First-principles data

HSE06 predicts that the (010) surface of monoclinic La3RuSn (P2_1/m) (7.2 Å slab) has a work function of 2.16 eV.
PBEsol predicts that the (11-20) surface of V2AlN (R-3m) (7.1 Å film) has a work function of 3.94 eV.
HSEsol gives the (101) surface of tetragonal Ir4Cu (I4/m) (12.8 Å slab) a work function of 4.94 eV.
HSE12+SOC predicts that the (110) surface of orthorhombic Hf2Zn2Ga (Cmmm) (12.0 Å slab) has a work function of 3.77 eV.
r2SCAN gives a (10-10)-oriented slab of GdLa2O3 (≈9-Å-thick layer, indices in the ordered crystal's lattice basis) a work function of 3.13 eV.
PBEsol predicts that the (110) surface of Sn3AsTe2 (I4/mmm) (12.1 Å film) has a work function of 4.43 eV.
r2SCAN predicts that the (101) surface of tetragonal HfTaAg (P4/nmm) (12.8 Å slab) has a work function of 3.98 eV.
r2SCAN predicts that the (110) surface of monoclinic Pt2Ni3Al5 (P2/m) (10.9 Å slab) has a work function of 4.55 eV.